Computed values

| Formula | Space group | Case | Theory | Result |
|---|---|---|---|---|
| CsAuIBr₂ | No. 139 | - | r2SCAN+rVV10 | separation ΔE between the top valence band and the next lower band at the hole band edge 0.52 eV; minimum energy separation to the next conduction band for states near the CBM 2.34 eV; minimum VB1–VB2 splitting over states near the VBM 0.39 eV; abs(Ec↑ − Ec↓) 0.00 eV; energy separation between the VBM and the opposite-spin valence band edge 0.00 eV; larger of the average electron and hole effective masses 0.24 m_e |
| Sr(PF₆)Cl | No. 129 | gap: G0W0, wavelength: 157, thickness: 500 | r2SCAN with independent particles and G0W0's gap, where absorption reaches 1 per μm | absorption onset (α = 1 μm⁻¹) 10.13 eV |